Within DFT-PBE, NbVN2 (Pmm2) (-1.5% uniaxial strain along [100]) is found to have a density of states within about 0.4 eV of the Fermi energy of 0.181 states/eV per atom.
CdPbTe2 (P3m1) was studied in PET-OMAD-S (machine-learned potential), where its formation energy per atom equals -0.2 eV/atom.